* rhombohedral CsTbS₂ in R-3m, rhombohedral, Hᵢ defect: the study of a defect (r²SCAN+rVV10, against HSE06's band edges) ΔE_form(H_i, q = +1) at the VBM 0.00 eV, defect formation enthalpy at mid-gap E_F under the growth conditions most favourable to the defect 1.49 eV
* tetragonal Ca₄SnSe₂S₃ in P4/nmm, tetragonal, Hᵢ defect: r²SCAN, against HSE06's band edges ΔE_form(H_i, q = +1) at the VBM 2.16 eV
* triclinic LiMoO₂ in P-1, triclinic, Hᵢ defect: r²SCAN, against HSE06's band edges ΔE_form(H_i, q = +1) at the VBM 1.65 eV
* cubic Ca₃BiI₃ in Pm-3m, cubic, Hᵢ defect: the study of a defect (r²SCAN+rVV10, against HSE06's band edges) ΔE_form(H_i, q = +1) at the VBM 0.95 eV, defect formation enthalpy at mid-gap E_F under the growth conditions most favourable to the defect 1.53 eV
* KBa5Po(BO3)3 in P63mc, interstitial H: r²SCAN, against HSE06's band edges ΔE_form(H_i, q = +1) at the VBM -0.45 eV